{"formula": "La3CrWO6S3", "sg": "P63/m", "xc": "r2SCAN", "upper limit of the phonon spectrum [cm-1]": 770, "mean vibrational frequency [cm-1]": 295, "TD derived from the average phonon frequency [K]": 566, "width of the largest phonon bandgap [cm-1]": 113, "energy of zero-point lattice vibrations [meV per atom]": 54.9, "specific heat capacity at constant volume cV (T = 298 K) [J g⁻¹ K⁻¹]": 0.340}
{"formula": "stillwellite-type PbBPO5", "case": "holes", "xc": "HSE06+SOC", "Seebeck coefficient S at T = 900 K and doping concentration 1e+18 cm⁻³ [μV/K]": 829, "Seebeck coefficient S at T = 900 K and doping concentration 1e+19 cm⁻³ [μV/K]": 631, "Seebeck coefficient S at T = 900 K and doping concentration 1e+20 cm⁻³ [μV/K]": 432, "Seebeck coefficient S at T = 900 K and doping concentration 1e+21 cm⁻³ [μV/K]": 236}
{"formula": "NiTeO3", "sg": "Pnma", "xc": "r2SCAN+U and HSE06", "ν of the strongest IR band [cm-1]": 599, "intensity of the strongest infrared line [km/mol]": 659, "summed IR intensity ΣI_IR [km/mol]": 3756, "maximum polar LO phonon wavenumber [cm-1]": 728}
{"formula": "Ga2Te5", "sg": "Cmc21", "xc": "r2SCAN and r2SCAN+rVV10", "remark": "signs depend on the cell's orientation", "Pockels tensor component r33 [pm/V]": 11.4, "Pockels tensor component r13 [pm/V]": 2.70, "Pockels tensor component r51 [pm/V]": 1.82, "Pockels tensor component r42 [pm/V]": 0.53, "Pockels tensor component r23 [pm/V]": 0.12}